Calculations on the aqueous oxidation of the Ge-Si bond of Ge(OH)2F-SiH3 (a cluster model of SiGe) by HO2⁻ (3 further explicit waters, etchant at 1 mol/L, multistep oxidation) with ωB97M-V/SMD//B3LYP-D4 (remark: this method missed its lab check) yield a Gibbs energy of the second transition state relative to the separated reactants (Si-O forms and Ge-O breaks, 25 °C) of 11.9 kJ/mol, a Gibbs energy of the second intermediate relative to the separated reactants (with the bond whole, 25 °C) of -12.0 kJ/mol and a Gibbs energy of the third transition state relative to the separated reactants (Ge-O forms, Ge-Si breaks, O-O breaks and H transfer, 25 °C) of -1.5 kJ/mol.
With r²SCAN, we obtain for Fe diffusing by the vacancy mechanism in IrSi (iridium monosilicide) in Pnma, #62 (substitutional on the Ir site, paired with an Ir vacancy, b < a < c setting) (remark: not checked against measurements; an upper bound; activation energies built on it missed their lab check) a migration barrier (along [010]) of 2.98 eV, a upper bound on the migration barrier (within the (100) plane) of 3.12 eV, a upper bound on the migration barrier (in all three dimensions) of 3.18 eV and a top of the highest hop in which the guest moves (above the lowest guest-vacancy pair) of 2.56 eV.
With r2SCAN+rVV10, we obtain for zinc blende Al0.75Sc0.25N with Zn on 8.33% of the cation sites and Zr on 8.33% of the cation sites (stress-free, one quasi-random Al28Sc12Zr4Zn4N48 cell) an effective coordination number of Al of 4.0, a mean bond length of Al of 1.911 Å, an effective coordination number of Sc of 4.0, a mean bond length of Sc of 2.070 Å, an effective coordination number of Zn of 3.9 and a mean bond length of Zn of 2.044 Å.
With r2SCAN+rVV10, we obtain for the reaction O-H* + Si2Cl6 → O-Si(SiCl3)Cl2* + HCl (first ligand exchange; SiCl3 = trichlorosilyl) on monoclinic ZrO₂(1̄11) hydroxylated to 2.3 terminal OH/nm² and 2.3 bridging OH/nm², with 2.3 H₂O/nm² (simulation cell of area 1.33 nm²) (remark: other bonds change too; the saddle covers only a later part of the step) a H-Cl distance at the transition state (a bond that the reaction forms) of 1.34 Å, a Si-O distance at the transition state (a bond that the reaction forms) of 1.59 Å, a O-H distance at the transition state (a bond that the reaction breaks) of 1.71 Å and a Si-Cl distance at the transition state (a bond that the reaction breaks) of 3.66 Å.
With RPBE//r2SCAN+rVV10, we obtain for the reaction O-H* + O-AlMeCl* → (O)2AlCl* + CH4 (later ligand exchange; following O-H* + AlMe2Cl → O-AlMeCl* + CH4; the grafted Al is bonded to one O and one OH of the surface) on La₂O₃ (0001) (hexagonal, hydroxylated, 10.0 OH/nm²) (surface supercell of 1.20 nm²) (remark: not checked against measurements) a reaction energy (to the separated products) of -0.14 eV, a reaction energy (to the separated products, at the best site found) of -0.85 eV and a reaction energy (to the adsorbed products, before desorption) of 0.61 eV.
Calculations on a C atom (in a molecule with no bond to the surface; bonded to 2 H, C and Ga; one of 3 alike) of intact adsorbed GaEt3 on clean Si-Co-Si trilayer-terminated CoSi₂(111) (0.91 nm⁻² coverage) with RPBE ΔSCF on r2SCAN+rVV10 geometries (remark: its lab check passed, but had no case like this; at best metastable, as a reacted form is lower; a charge-transfer final state, so the main line may lie higher) yield a core-level C 1s binding energy (from the Fermi level, calibrated to one measured line) of 282.34 eV.
With ωB97M-V/C-PCM//B3LYP-D4, we obtain for aqueous HF attack on the In-O bond joining In(OH)₂(H₂O) and OSn(OH)₃ in a cluster model of an In/Ga/Zn/Sn oxide like IGZO or ITO (1 M etchant, 3 more waters treated explicitly, bond from the metal to the incoming group forms first) (remark: this method missed its lab check; the change with temperature is unreliable; the metal has fewer neighbors than in many solids, so may react far more easily than its film; the metal may hold too few waters; ωB97M-V's barriers on metals are below measured ones; forms with a further bridge, which can be much lower, were left out) a log10 of the Eyring rate per bond in s⁻¹ (80 °C, 1 mol/L of etchant) of 6.2.
Calculations on a Fᵢ center in trigonal lithium niobate with DD-RSH-CAM (remark: a lower state may be missing; the guest may have taken a host atom's site; this method missed its lab check) yield a transition level above valence band (+3/+2) of 2.20 eV, a transition level below conduction band (+3/+2) of 4.00 eV, a transition level above valence band (+2/+1) of 2.53 eV, a transition level below conduction band (+2/+1) of 3.66 eV, a transition level above valence band (+1/-1) of 3.37 eV and a transition level below conduction band (+1/-1) of 2.82 eV.